First-principles data

According to DFT (r2SCAN), SrCaAgGa (space group F-43m) has a plasma energy ħω_p of 4.84 eV, a root-mean-square Fermi velocity of 5.99 ×10⁵ m/s and a ρ·λ of 13.2 ×10⁻¹⁶ Ω m².

According to DFT (r2SCAN), Ti<sub>3</sub>TaIr<sub>2</sub> (space group P4/mmm) has a plasma energy ħω_p of 4.20 eV, a root-mean-square Fermi velocity of 3.97 ×10⁵ m/s, a ρ·λ of 12.0 ×10⁻¹⁶ Ω m², a minimum unscreened plasma frequency of 2.13 eV, a plasma frequency along the direction where it is highest of 4.91 eV and a resistivity–mean free path product along the best axis of 8.97 ×10⁻¹⁶ Ω m².

According to DFT (r2SCAN), VNi5Zn4 (space group P4/mmm) has a plasma energy ħω_p of 4.92 eV, a root-mean-square Fermi velocity of 4.66 ×10⁵ m/s, a ρ·λ of 10.4 ×10⁻¹⁶ Ω m², a minimum unscreened plasma frequency of 4.75 eV, a plasma frequency along the direction where it is highest of 5.23 eV and a resistivity–mean free path product along the best axis of 10.2 ×10⁻¹⁶ Ω m².

At the DFT (r2SCAN) level, kappa-phase Zr<sub>9</sub>Mo<sub>4</sub>B shows a plasma energy ħω_p of 1.88 eV, a root-mean-square Fermi velocity of 1.97 ×10⁵ m/s, a ρ·λ of 29.8 ×10⁻¹⁶ Ω m², a minimum unscreened plasma frequency of 1.67 eV, a plasma frequency along the direction where it is highest of 2.24 eV and a resistivity–mean free path product along the best axis of 21.5 ×10⁻¹⁶ Ω m².